## InP in F-43m, ordered alloy with N on 1 of 8 P sites, neutral In8P7N cell of symmetry F-43m
r2SCAN meta-GGA results
remark: good to about 1 Å³
misfit volume per N solute atom with respect to the pure host: -23.1 Å^3